Calculated properties

| Formula | Space group | System | Functional | Result | lab value |
|---|---|---|---|---|---|
| bulk Janus 3R-MoSSe | - | - | PBE+D3(BJ) | frequency of the lowest Γ-point optical mode (negative values denote imaginary frequencies) 206.1 cm⁻¹ | - |
| B$_{4}$AsN$_{3}$ | P$\bar{4}$3m | - | DFT (PBEsol) | frequency of the lowest Γ-point optical mode (negative values denote imaginary frequencies) 365.2 cm⁻¹ | - |
| ZrSiO4 | F-43m | on the lattice of TiSiO4 | DFT (PBEsol) | frequency of the lowest Γ-point optical mode (negative values denote imaginary frequencies) -229.7 cm⁻¹; average electronic part of the relative permittivity 2.296; directionally averaged long-wavelength refractive index 1.515; birefringence Δn (n$_{e}$ − n$_{o}$) 0.000 | unstrained ZrSiO4 (phase not stated): electronic permittivity = 3.8 (refractive index squared); unstrained ZrSiO4 (zircon, I41/amd): refractive index = 1.94 (single crystal, at 589 nm), size of the birefringence = 0.06 (at 589 nm, uniaxial positive) |
| Li$_{2}$BiNbO$_{6}$ | R$\bar{3}$ | - | DFT (PBE) | frequency of the lowest Γ-point optical mode (negative values denote imaginary frequencies) 112.7 cm⁻¹ | - |
| Ni3Cu5 | P2/m | - | EAM (force field) | frequency of the lowest Γ-point optical mode (negative values denote imaginary frequencies) 80.35 cm⁻¹ | - |
| GeSiC$_{2}$ | P3m1 | - | DFT (PBEsol) | frequency of the lowest Γ-point optical mode (negative values denote imaginary frequencies) 133.4 cm⁻¹; average electronic part of the relative permittivity 7.582; directionally averaged long-wavelength refractive index 2.754; birefringence Δn (n$_{e}$ − n$_{o}$) 0.061 | - |
| SiGe | Cm | - | GFN1-xTB (tight binding) | frequency of the lowest Γ-point optical mode (negative values denote imaginary frequencies) 76.49 cm⁻¹ | - |
| NaAlSSe | R3m | - | revPBE+D3(BJ) | frequency of the lowest Γ-point optical mode (negative values denote imaginary frequencies) 37.82 cm⁻¹ | - |
| ZnSiN2 | P3m1 | +3.6% biaxial strain in the (0001) plane, other dimensions held | DFT (PBEsol) | frequency of the lowest Γ-point optical mode (negative values denote imaginary frequencies) 167.9 cm⁻¹ | - |
| Hf$_{3}$Zr | Pmm2 | +1.2% equibiaxial strain in (010) | PET-OMat-S (machine-learned potential) | frequency of the lowest Γ-point optical mode (negative values denote imaginary frequencies) 68.05 cm⁻¹ | - |
| Sr$_{2}$InSbN$_{4}$ | C2/m | - | PET-MAD-S 1.6+D3(BJ) (machine-learned potential) | frequency of the lowest Γ-point optical mode (negative values denote imaginary frequencies) 105.5 cm⁻¹ | - |
| SrCaHfPbO$_{6}$ | F$\bar{4}$3m | - | SevenNet-l3i5 (machine-learned potential) | frequency of the lowest Γ-point optical mode (negative values denote imaginary frequencies) -203.9 cm⁻¹ | - |
| TiW | Cmmm | -1% equibiaxial strain in (001) | revPBE | frequency of the lowest Γ-point optical mode (negative values denote imaginary frequencies) 149.9 cm⁻¹ | - |
| Bi$_{2}$SbCl | R$\bar{3}$m | - | PET-OMat-S (machine-learned potential) | frequency of the lowest Γ-point optical mode (negative values denote imaginary frequencies) 58.19 cm⁻¹ | - |
| double perovskite barium magnesium tungstate | Fm$\bar{3}$m | uniaxial strain ∥ [001]: -1.5% | MACE-MPA-0 (machine-learned potential) | frequency of the lowest Γ-point optical mode (negative values denote imaginary frequencies) 112.4 cm⁻¹ | - |
| SnPbSi6 | P-42m | on the lattice of SnGeSi6 | DFT (PBE) | frequency of the lowest Γ-point optical mode (negative values denote imaginary frequencies) 44.74 cm⁻¹ | - |
| tetragonal Li₄PbN₂ | I4₁/amd, tetragonal | - | MACE-MPA-0 (machine-learned potential) | frequency of the lowest Γ-point optical mode (negative values denote imaginary frequencies) -81.66 cm⁻¹ | - |
| tin(IV) sulfide | Fd$\bar{3}$m | - | DFT (r2SCAN) | frequency of the lowest Γ-point optical mode (negative values denote imaginary frequencies) 63.66 cm⁻¹; average electronic part of the relative permittivity 6.378; directionally averaged long-wavelength refractive index 2.526; birefringence Δn (n$_{e}$ − n$_{o}$) 0.000 | SnS2 (CdI2 type, P-3m1): size of the birefringence = 0.69 (single crystal, at 690 nm); SnS2 (P-3m1): electronic permittivity = 7.6 (in the basal plane, infrared reflectivity), refractive index = 2.85 (at 589 nm, middle principal value) |
| 3R-gallium(II) selenide | - | +0.75% equibiaxial strain in (0001) | MACE-MPA-0+D3(BJ) (machine-learned potential) | frequency of the lowest Γ-point optical mode (negative values denote imaginary frequencies) 57.57 cm⁻¹ | - |
| CaNb$_{2}$Se$_{6}$ | P4$_{2}$/mnm | - | SevenNet-0 (machine-learned potential) | frequency of the lowest Γ-point optical mode (negative values denote imaginary frequencies) -55.69 cm⁻¹ | - |
| Al$_{3}$GaO$_{6}$ | Cm | -4.5% (010) biaxial strain, out-of-plane dimension fixed | DFT (r2SCAN) | frequency of the lowest Γ-point optical mode (negative values denote imaginary frequencies) 168.5 cm⁻¹ | - |
| SnSi$_{4}$C$_{5}$ | P3m1 | - | PET-OMAD-S+D3(BJ) (machine-learned potential) | frequency of the lowest Γ-point optical mode (negative values denote imaginary frequencies) 99.04 cm⁻¹ | - |
| Li2AuAlN2 | Pmn21 | - | PET-MAD-S 1.6 (machine-learned potential) | frequency of the lowest Γ-point optical mode (negative values denote imaginary frequencies) 19.57 cm⁻¹ | - |
| Cd$_{2}$SeS | P$\bar{4}$m2 | uniaxial strain ∥ [100]: +2% | CHGNet 0.3.0+D3(BJ) (machine-learned potential) | frequency of the lowest Γ-point optical mode (negative values denote imaginary frequencies) 43.67 cm⁻¹ | - |